Task: estimate the r²SCAN result for the (001) surface of YAuSi (Pnma) (15.4 Å film).
Answer: DOS near EF (about ±0.2 eV) 0.500 states/eV per atom

Q: What does rMS-RPBEl give for Sr₃AlGaAs₄ (Cm) (remark: doubtful: it includes the strain energy of another functional's geometry)?
A: The ΔEf is -0.88 eV/atom.

Task: estimate the r²SCAN result for the (112̄0) surface of CsLuTe₂ (P6₃/mmc) (4.4-Å-thick slab).
Answer: E_surf 0.25 J m⁻²

Task: estimate the r²SCAN result for the (112̄0) surface of TiSiC₂ (P3m1) (8.1-Å-thick slab).
Answer: E_vac − E_CBM 3.20 eV

Task: estimate the r²SCAN result for a neutral Al-on-Ga antisite (site 2 of 6) in Ga6AlN3P4 (R3m) (42-atom cell).
Answer: calculated energy of the lowest unoccupied state relative to the highest occupied state 0.000 eV

Task: estimate the DD-PBE0 result for Re substituting for Cd in chalcopyrite cadmium tin diphosphide (I4̄2d) (1/10 substitution).
Answer: calculated largest spacing between adjacent energy levels near the Fermi level 0.395 eV and maximum site-projected spin moment 0.032 Bohr magnetons
In experiments on undoped CdSnP2 (chalcopyrite, I-42d), the band gap is 1.17 eV (298 K, direct).

Q: What does optPBE-vdW give for the (110) surface of Co2PtCu2 (Immm) (6.3 Å film)?
A: The DOS near EF (about ±0.2 eV) is 1.047 states/eV per atom, the degree of spin polarisation around EF is -64.14 % and the maximum site-projected spin moment is 1.724 Bohr magnetons.

Q: What does BEEF-vdW give for the (1 0 0) surface of Pt₅Al (C2/m) (17.2-Å-thick slab) (remark: doubtful: it includes the strain energy of another functional's geometry)?
A: The E_surf is 1.56 J m⁻².

Q: What does HSE06 give for S substituting for Se in antifluorite disodium selenide (Fm3̄m) (1/8 substitution)?
A: The calculated largest spacing between adjacent energy levels near the Fermi level is 3.040 eV and the calculated energy of the lowest unoccupied state relative to the highest occupied state is 3.040 eV.

Task: estimate the PBEsol+SOC result for the (0 1 0) surface of iron(II) diphosphate (Fe₂P₂O₇) (C2/m) (4.0-Å-thick slab).
Answer: valence band maximum below the vacuum level 4.95 eV

Q: What does r2SCAN+rVV10 give for B substituting for Ge in Be2Ge2PAs3 (C2) (1 in 8) (remark: doubtful)?
A: The substitutional energy is 1.00 eV.

Task: estimate the r²SCAN result for Fe₈Al₇Pt (Fd3̄m) (two widely spaced dopants) (remark: doubtful: it includes the strain energy of another functional's geometry).
Answer: defect–defect interaction energy (negative if attractive) -2.207 eV